With LDA, we obtain for a superlattice of alternating (111) layers of perovskite BaTiO3 and CaTiO3 (2:2 cation layers per repeat, no external stress) (remark: not checked against measurements) an energy relative to 0.5 perovskite BaTiO3 + 0.5 perovskite CaTiO3 of 175.5 meV per formula unit.

Calculations on substitutional Sc on the Hf site paired with substitutional Ta on the Hf site in monoclinic HfO2 in P21/c (charge -1, spin 1/2, about C1 symmetry, nucleus: Hf with 7 O at 2.04 to 2.24 Å, 3.42 Å from the atom with the most spin) with HSE06 yield a net spin on the atom (in its Voronoi cell) of 0.008 electrons, a net s spin on the atom (in its PAW sphere) of 0.001 electrons and a net d spin on the atom (in its PAW sphere) of 0.007 electrons.

With HSE06, we obtain for Cl on O's site next to Ge on Al's site in α-Al2O3 in R-3c (charge +1, spin 1/2, about C1 symmetry, nucleus: O with 3 Al at 1.86 to 1.97 Å and 1 Ge at 2.21 Å, 2.21 Å from the atom with the most spin) (remark: this charge is never the stable one; the sign means little, as η is near 1) a quadrupole coupling eQVzz/h of ¹⁷O of -2.05 MHz and a field-gradient asymmetry η of 0.97.

Calculations on W_Co at the Si-terminated CoSi2(111)/Ru(0001) coincidence interface (one solute atom per 0.86 nm², with Ru strained 2% and 2% to fit a 7:13 surface-cell match at 5.2° rotation) with PBEsol (remark: the same calculation in r2SCAN missed its lab check; an idealized interface, with no sites tried inside the Ru; the conductor would break within itself first) yield a Rice-Wang change in the work of separation per solute atom (negative if embrittling) (solute on the CoSi2 fracture surface) of 1.29 eV.

With r2SCAN+rVV10 on rescaled rev-vdW-DF2 geometries, we obtain for phosphorus outdiffusion at the palladium (111) surface (P areal density 1.7 nm⁻², from the energetically preferred site 2.15–4.3 Å below the surface to that in the top 2.15 Å) (remark: not checked against measurements) an overall barrier (without zero-point energy) of 2.40 eV.

Calculations on substitutional Re on the Si site in low quartz (SiO2) (charge 0, spin 1/2, about C2 symmetry, nucleus: Re with 4 O at 1.86 to 1.89 Å, part of the defect and with the most spin) with HSE06 (remark: transition-metal guests' couplings missed their lab check; the orbital term is left out, and may be large) yield an axial ¹⁸⁷Re hyperfine coupling b (A∥ = a + 2b) of -226 MHz.

Calculations on an ordered monolayer of the thiol C11H24OS (R-SH → RS* + ½ H2, R = 11-hydroxyundecyl) on bare NiAl(110) surface with rev-vdW-DF2 (remark: this kind of calculation missed its lab check) yield a packing density with the lowest energy per molecule (out of 3.46 and 4.33) of 4.33 molecules/nm².

With DD-PBE0 on HSE06 geometries, we obtain for substitutional S on the P site paired with a Ga vacancy in cubic GaP (net charge -1, electron spin 1/2, roughly Cs local symmetry) a net spin on all the Ga atoms of 0.11 electrons, a net spin on all the P atoms of 0.88 electrons and a net spin on all the S atoms of 0.01 electrons.

With RPBE-D3//r2SCAN+rVV10, we obtain for OH adsorbed on GaN(0001), with three F for every four top Ga atoms (coverage 0.95 per nm², intact) (remark: not checked against measurements; a self-trapped state could be lower; the gap nearly closes, so it's sensitive to the cell and method; the slab has an unscreened polarization field; a bond of the surface opens) an adsorption energy (negative if bound) of -1.83 eV.

With r2SCAN+rVV10 on r2SCAN geometries, we obtain for (110) cleavage of IrO2 in P42/mnm (rutile-type, interlayer spacing 0.74 Å at the cleavage plane, O as the top layer of each surface) (remark: not checked against measurements; may be of another magnetic state) a relaxed work of separation (both faces together, in the 1×1 cell) of 4.08 J/m², a rigid work of separation (both faces together, unrelaxed) of 4.23 J/m² and a peak traction (in rigid separation, estimated at r2SCAN's peak opening) of 36.6 GPa.

Calculations on an O atom (bonded to 1 Ga and 2 Zn; 3.38 Å from the defect) at an O vacancy (charge +2; the missing O was bonded to 4 Zn; nearest metals Zn at 1.8 Å, Zn at 2.1 Å, Zn at 2.4 Å, Zn at 2.5 Å and Ga at 3.0 Å) in amorphous Ga-Zn oxide (Ga:Zn = 1:1) with LAK on r2SCAN geometries (remark: such values missed their lab check; a learned potential made the glass) yield a quadrupole coupling C_Q of ¹⁷O of 5.07 MHz.

Calculations on H in an interstitial position paired with O in an interstitial position in zincblende SiGe in F-43m (ordered alloy, total magnetic moment 0 μB for q = +1 and 1 μB for q = 0, metastable configuration for q = 0) with r2SCAN (remark: one charge is never the lowest (negative U); one charge would lose its carrier to a band; depends on the cell's size; such values missed their lab check) yield a relaxation energy (charge +1, from the geometry of charge 0) of 0.02 eV, a Huang Rhys factor (charge +1, from the geometry of charge 0) of 0.87, an effective phonon energy (charge +1, along the +1/0 configuration coordinate) of 19 meV, a relaxation energy (charge 0, from the geometry of charge +1) of 0.01 eV, a Huang Rhys factor (charge 0, from the geometry of charge +1) of 0.77 and an effective phonon energy (charge 0, along the +1/0 configuration coordinate) of 16 meV.